DFT results

With r²SCAN, we obtain for NbW<sub>5</sub>(110) surface (space group #65) (terminated by a half layer of Nb over W) an electron work function of 3.90 eV. Calculations on pyrochlore Y<sub>2</sub>Ir<sub>2</sub>O<sub>7</sub>(110) surface (terminated by a half layer of O over YIr) with r²SCAN yield an electron work function of 3.37 eV. Calculations on Sc<sub>6</sub>GeS<sub>4</sub>(001) surface (space group #63) (terminated by S over Sc) with r²SCAN yield an electron work function of 4.54 eV. Calculations on the (100) surface of GdAl (space group Pbcm) (ending in Gd over Al) with r²SCAN yield an electron work function of 3.42 eV. Calculations on the (20-1) surface of TiNb5C4 (space group C2/m) (ending in 1.5 Nb (out of 2 Nb) over 2 C) with r²SCAN yield an electron work function of 3.54 eV. With r²SCAN, we obtain for Mn<sub>3</sub>Si(111) surface (space group #225) (terminated by Mn over Mn and Si) an electron work function of 3.85 eV. With r²SCAN, we obtain for the (131) surface of Hf6C5 (space group C2/m) (ending in Hf6C5 over Hf6C5) an electron work function of 3.54 eV. With r²SCAN, we obtain for BaCa<sub>2</sub>Mg<sub>9</sub>(0001) surface (space group #166) (terminated by 3 Mg over BaMg<sub>2</sub>) an electron work function of 3.87 eV. Calculations on Y<sub>3</sub>ScAl<sub>8</sub>(01-12) surface (space group #160) (terminated by 6 Al over 2 Y) with r²SCAN yield an electron work function of 4.41 eV. With r²SCAN, we obtain for LaSi<sub>10</sub>(11-20) surface (space group #194) (terminated by LaSi<sub>4</sub> over 2 Si) an electron work function of 3.68 eV. With r²SCAN, we obtain for antiperovskite La<sub>3</sub>AlC(111) surface (terminated by C over La<sub>3</sub>Al) an electron work function of 2.81 eV. With r²SCAN, we obtain for ScCu<sub>2</sub>(110) surface (space group #139) (terminated by ScCu<sub>2</sub> over ScCu<sub>2</sub>) an electron work function of 3.94 eV. Calculations on the (110) surface of Mg2CrIr5B2 (space group P4/mbm) (ending in 2 Cr over MgIr2) with r²SCAN yield an electron work function of 4.01 eV. With r²SCAN, we obtain for H-phase Ti<sub>2</sub>AlN(10-10) surface (terminated by Ti<sub>2</sub>Al over Ti<sub>2</sub>Al) an electron work function of 3.88 eV. Calculations on Y<sub>4</sub>N<sub>3</sub>(0001) surface (space group #166) (terminated by Y over N) with r2SCAN+rVV10 yield an electron work function of 4.40 eV. Calculations on Co<sub>8</sub>Zn(100) surface (space group #139) (terminated by 3 Co over 3 Co) with r²SCAN yield an electron work function of 4.26 eV. With r²SCAN, we obtain for Hf<sub>2</sub>MnFe<sub>3</sub>(10-11) surface (space group #166) (terminated by MnFe<sub>2</sub> over Hf) an electron work function of 4.10 eV. Calculations on the (001) surface of FePt5 (space group Cmmm) (ending in 3 Pt over FePt2) with r²SCAN yield an electron work function of 5.47 eV. With r²SCAN, we obtain for Ti<sub>2</sub>Pd<sub>2</sub>InBi(211) surface (space group #122) (terminated by a half layer of TiIn over Pd, TiBi and Pd) an electron work function of 3.95 eV. Calculations on TiP-type HfP(10-11) surface (terminated by P over Hf and P) with r²SCAN yield an electron work function of 4.04 eV. With r²SCAN, we obtain for Ta<sub>5</sub>Al<sub>3</sub>C(10-11) surface (space group #193) (terminated by Ta<sub>2</sub>C over TaAl) an electron work function of 4.11 eV. With r²SCAN, we obtain for skutterudite Co<sub>2</sub>Ge<sub>3</sub>S<sub>3</sub>(01-12) surface (terminated by Ge<sub>2</sub>S<sub>2</sub> over Co<sub>2</sub>GeS) an electron work function of 4.83 eV. Calculations on YAg<sub>2</sub>Si<sub>2</sub>(101) surface (space group #139) (terminated by a half layer of Y over Ag) with r²SCAN yield an electron work function of 2.84 eV. With r²SCAN, we obtain for the (111) surface of CaCr2Al20 (space group Fd-3m) (ending in Ca over 3 Al) an electron work function of 3.76 eV.